Calculated properties

At the HSE06 level, Ag2ZrCl6 [R-3] shows a calculated bandgap of 3.98 eV.